{"compound": "aqueous cleavage of the B-O bond of B(OH)2-OPO(OH)2 (a cluster model of borophosphosilicate glass) by F⁻", "system": "3 further explicit waters, etchant at 1 mol/L, associative path", "method": "PBE0-D3(BJ)/SMD//B3LYP-D4", "remark": "this method missed its lab check; the change with temperature is unreliable", "log10(k_Eyring/s⁻¹) per bond at 80 °C with 1 mol/L etchant": 7.7}
{"compound": "aqueous cleavage of the Si-C bond of Si(OH)3-CH2OH (a cluster model of a low-k film, as made or after a plasma) by OH⁻", "system": "3 further explicit waters, etchant at 1 mol/L, associative path", "method": "ωB97M-V/C-PCM//B3LYP-D4", "remark": "this method missed its lab check; the change with temperature is unreliable", "log10(k_Eyring/s⁻¹) per bond at 80 °C with 1 mol/L etchant": -2.8}
{"compound": "HF2⁻-induced Si–H bond rupture in Si(SiH3)F2-H (a molecular model of silicon) in aqueous media", "system": "3 further explicit waters, etchant at 1 mol/L, associative path", "method": "DLPNO-CCSD(T)/CBS//B3LYP-D4 plus ωB97M-V/SMD solvation", "remark": "this method missed its lab check; the change with temperature is unreliable", "log10(k_Eyring/s⁻¹) per bond at 80 °C with 1 mol/L etchant": 4.9}
{"compound": "Si–N bond cleavage in Si(NHSiH3)3-NH2 (silicon nitride cluster model) via acid hydrolysis with aqueous H3O⁺", "system": "3 further explicit waters, etchant at 1 mol/L, associative path", "method": "PBE0-D3(BJ)/SMD//B3LYP-D4", "remark": "this method missed its lab check; the change with temperature is unreliable; ωB97M-V's Si-N barriers are far below those from measured etch rates", "log10(k_Eyring/s⁻¹) per bond at 80 °C with 1 mol/L etchant": 7.0, "log10(k_Eyring/s⁻¹) per bond at 160 °C with 1 mol/L etchant": 7.2}
{"compound": "aqueous cleavage of the Ge-Si bond of GeH2-Si on an edge of a ten-atom cage cut from silicon and capped with H, as on a (100) face, with Si elsewhere (a cluster model of SiGe) by HF", "system": "3 further explicit waters, etchant at 1 mol/L, direct path with no adduct", "method": "LC-ωPBE-D3(BJ)/SMD//B3LYP-D4", "remark": "this method missed its lab check; the change with temperature is unreliable; ωB97M-V's barriers for Ge and SiGe are far above those from measured etch rates", "log10(k_Eyring/s⁻¹) per bond at 80 °C with 1 mol/L etchant": -16.0}
{"compound": "aqueous cleavage of the Ge-N bond of Ge(OH)3-NHGeH3 (a cluster model of germanium oxynitride) by F⁻", "system": "3 further explicit waters, etchant at 1 mol/L, associative path", "method": "PBE0-D3(BJ)/SMD//B3LYP-D4", "remark": "this method missed its lab check; the change with temperature is unreliable", "log10(k_Eyring/s⁻¹) per bond at 80 °C with 1 mol/L etchant": 4.2}
{"compound": "aqueous-phase indium–arsenic bond oxidation of In(OH)2(H2O)-AsH2 (a model cluster for InAs) with H2O2 as the oxidizing agent and H3O⁺ present", "system": "3 further explicit waters, etchant at 1 mol/L, its parts already together, multistep oxidation", "method": "LC-ωPBE-D3(BJ)/SMD//B3LYP-D4", "remark": "this method missed its lab check; the change with temperature is unreliable; B3LYP-D4 and ωB97M-V disagree, so the saddle may be misplaced; the metal has fewer neighbors than in many solids, so may react far more easily than its film; the metal may hold too few waters; ωB97M-V's barriers on metals are below measured ones", "per-bond log10 TST rate (rate in s⁻¹) for 1 M preassociated etchant at T = 80 °C": -7.4}
{"compound": "splitting of the Ge-H bond of the SiGe model compound GeH(SiH3)2-H by the F⁻ anion in water", "system": "3 further explicit waters, etchant at 1 mol/L, direct path with no adduct", "method": "DLPNO-CCSD(T)/CBS//B3LYP-D4 plus ωB97M-V/SMD solvation", "remark": "this method missed its lab check; the change with temperature is unreliable; ωB97M-V's barriers for Ge and SiGe are far above those from measured etch rates", "log10(k_Eyring/s⁻¹) per bond at 80 °C with 1 mol/L etchant": -18.3}